MnPd2Pt [P4/mmm] | LDA | average volume per atom: 14 Å³ per atom
Na2Li2BaP2 [R-3m] | GGA-PBEsol | direction-averaged hole mass m_h (harmonic mean): 0.440 m_e | modulus of rigidity (Hill average): 27.06 GPa | E_Hill: 64.89 GPa | elastic modulus C11: 79.71 GPa | elastic modulus C12: 17.94 GPa
FrScTe2 [P63/mmc] | PET-MAD-S 1.6 (machine-learned potential) | modulus of rigidity (Hill average): 17.43 GPa | E_Hill: 43.82 GPa | elastic modulus C11: 52.42 GPa | elastic modulus C12: 16.11 GPa | elastic modulus C13: 18.61 GPa | elastic modulus C33: 60.02 GPa
Ag3Cl2At [Imm2] | GGA-PBEsol (remark: doubtful: it relaxed to a cell whose proportions differ from the given one's by over 8%) | ε_∞ (isotropic average): 5.550 | n_∞ (orientational average): 2.356
LuScN2 [P3m1] | HSE | calculated E_gap: 0.8 eV
HgF2 [P3m1] | r2SCAN+rVV10 | density ρ: 9.553 g/cm^3 | average distance from each atom to its closest neighbor: 2.324 Å | unit-cell edge length a: 3.725 Å | cell parameter along the c axis: 10.35 Å | ⟨d_NN⟩ (F site, 3-fold coordination): 2.327 Å
HgZn2SSe2 [P3m1] | HSE | E_form: -0.7 eV atom⁻¹
SrAg2GeS3Se [P1] | MS0 | E_form: -0.8 eV atom⁻¹
MgCu2Ga [P4/mmm], +3.6% shear strain between [100] and [001] | AM05 (remark: without LO-TO splitting) | highest-frequency Γ mode without LO–TO splitting: 316 cm^-1
CdMgSe2 [Pmc21] | HSE | average volume per atom: 28 Å³ per atom
Rb2PtSe2 [Immm], (100)-plane biaxial strain: +1.2% | PET-OMat-S (machine-learned potential) | average volume per atom: 31 Å³ per atom
CaCo2O6 [P-31m], under uniaxial strain of +0.75% in the [11-20] direction | r²SCAN | spin polarization near the Fermi level: -100 % | largest single-site spin moment (m_max): 1.088 μB | tension-positive uniaxial stress: 1.069 GPa